Q: What does PBEsol give for ordered Cs1.5Rb0.5Te in P-4m2 (+0.75% biaxial strain in the (001) plane)?
A: The volume is 55.5 Å³ per atom.

Q: What does PBEsol give for ZnGaAlSO3 in P1?
A: The energy of formation is -1.79 eV per atom.

Task: estimate the PET-OMAD-S (machine-learned potential) result for GaAl2As3 in I-4m2 (-2.4% biaxial strain in the (110) plane).
Answer: mean lattice thermal conductivity at 300 K 32.16 W/(m K), lattice thermal conductivity across the c axis at 300 K 35.02 W/(m K) and mean lattice thermal conductivity at 300 K with a single isotope of each element 32.45 W/(m K)

Q: What does r2SCAN+rVV10 give for Ge6SSeTe4 in P3m1 (-1% biaxial strain in the (0001) plane) (remark: without LO-TO splitting)?
A: The top optical phonon is 237 cm⁻¹.

Task: estimate the r2SCAN result for ordered LaP0.8As0.2 in Immm.
Answer: lattice constant a 4.311 Å, lattice constant b 6.099 Å, lattice constant c 21.56 Å, density 5.235 g/cm³, mean distance to the nearest neighbour 3.036 Å and mean distance from La to its 6 nearest neighbours 3.049 Å

Task: estimate the rev-vdW-DF2 result for Y2PtSi in Amm2.
Answer: calculated band gap 0.00 eV

Q: What does PBEsol give for ZrRuC in P-62m?
A: The elastic constant C33 is 423.7 GPa, the elastic constant C44 is 149.6 GPa, the Poisson's ratio (Hill average) is 0.282, the longitudinal speed of sound in a polycrystal is 7.025 km/s, the transverse speed of sound in a polycrystal is 3.873 km/s and the elastic Debye temperature is 555.8 K.

Task: estimate the LDA result for Cu2TeBr6 in R-3 (-2.4% uniaxial strain along [1-100]).
Answer: calculated band gap 1.38 eV